Computed values

| Formula | Space group | Case | Method | Bulk modulus [GPa] |
|---|---|---|---|---|
| V<sub>3</sub>CdN | Pm-3m | lattice fixed to that of Ni<sub>3</sub>CdN | PET-OMat-S (machine-learned potential) | 318 |
| ordered Na<sub>0.5</sub>Li<sub>0.5</sub>CoO<sub>2</sub> | R-3m | superlattice with 1/1 periodicity | PET-MAD-S 1.6 (machine-learned potential) | 149 |